Simulation summary

cesium potassium gold chloride CsKAu2Cl8 in P-1, 2:2 superlattice
functional: DFT-HSE06
average distance between Cs and its 10 nearest neighbours: 3.681 angstrom